We ran r2SCAN meta-GGA on a Zn atom (with a share of the trapped electrons; neighbours O at 1.95, 2.08 and 2.13 Å; nearest metal Ga at 2.40 Å; 1.39 Å from the defect) at an O vacancy (charge 0; the missing O was bonded to 2 Ga and 1 Zn; nearest metals Zn at 1.4 Å, Ga at 1.7 Å, Ga at 3.0 Å, Ga at 3.1 Å and Ga at 3.4 Å) in amorphous Ga-Zn oxide (Ga:Zn = 1:1) (remark: not checked against measurements; a learned potential made the glass; with the core hole its sign may differ) and found that its Zn 1s binding energy shift in the initial-state approximation, relative to the Zn mean in the pristine film is 0.40 eV and its Zn 1s binding energy shift in the initial-state approximation, relative to the same atom without the defect is 0.56 eV. We ran r2SCAN meta-GGA on a Zn atom (bonded to 4 O; 3.69 Å from the defect) at interstitial H (charge -1; as H on metal; nearest metals Zn at 1.8 Å, In at 1.9 Å, In at 2.3 Å, Zn at 2.8 Å and Zn at 3.2 Å) in amorphous In-Zn mixed oxide with a molar In-to-Zn ratio of 1:2 (remark: not checked against measurements; a learned potential made the glass; usually not the lowest form at this charge; includes a lasting rearrangement of the glass; without the cell's charged background, about 0.2 eV higher per unit of positive charge; with the core hole its sign may differ) and found that its Zn 1s binding energy shift in the initial-state approximation, relative to the Zn mean in the pristine film is 0.02 eV and its Zn 1s binding energy shift in the initial-state approximation, relative to the same atom without the defect is -0.08 eV.